DFT results

## TaNbN2 (P-6m2), +1.5% strain applied along the [11-20] axis
PET-OMat-S (machine-learned potential) results
atomic volume: 11.1 Å³/atom

## hexagonal sodium antimonide
r²SCAN results
hole effective mass (harmonic mean over directions): 0.348 m0

## HfZr2S6, two-dimensional crystal, uniaxially strained in-plane by +3%, normal to a shortest lattice vector
GGA-PBE results
ionization energy: 6.32 eV

## VCrN2 (Pmm2), on the lattice of NbCrN2
GGA-PBEsol results
⟨dNN⟩: 2.115 Å
⟨dNN⟩ (V site, 6-fold coordination): 2.117 Å